Computed values

## gas-phase dissociative ionization e⁻ + ZrCl2(NMe2)2 → ZrCl(NMe2)2⁺ + Cl + 2 e⁻
PBE0-D3(BJ)//ωB97X-D3(BJ) results
remark: not checked against measurements
thermodynamic threshold energy at 0 K: 11.06 eV